Calculated properties

crystal; symmetry; system; method; result
HfN; Fm-3m, No. 225; Sb diffusing interstitially; r2SCAN; "Bader charge on Sb in the most stable configuration -1.44 e; local magnetic moment on Sb in the most stable configuration 0 μB; ground-state relaxation volume 38.7 Å³; nearest antimony-hafnium separation in the lowest-energy state 2.54 angstrom; nearest antimony-nitrogen separation in the lowest-energy state 3.15 angstrom"
Ge-I; -; P-Sb pair (P_Ge–Sb_Ge), at the measured lattice, charge 0, atom: Sb with 3 Ge at 2.62 to 2.63 Å, part of the defect; r2SCAN; Sb Bader charge q (ground state) 0.05 e
Ta4N3; I4/mmm, No. 139; interstitial Sb (Sb_i), defect rock salt, vacancies ordered; r2SCAN; "Sb Bader charge -0.79 e; atomic magnetic moment of antimony 0 μB; V_rel 22.6 Å³; d_min(Sb-Ta) 2.51 angstrom; d_min(Sb-N) 3.06 angstrom"
ZrB2; P6/mmm, No. 191; vacancy-assisted Sb migration, substitutional on the Zr site, paired with V_Zr; r2SCAN; "Bader charge on Sb in the most stable configuration 0.78 e; local magnetic moment on Sb in the most stable configuration 0 μB; ground-state relaxation volume 0.4 Å³; nearest antimony-boron separation in the lowest-energy state 2.39 angstrom; nearest antimony-zirconium separation in the lowest-energy state 2.94 angstrom"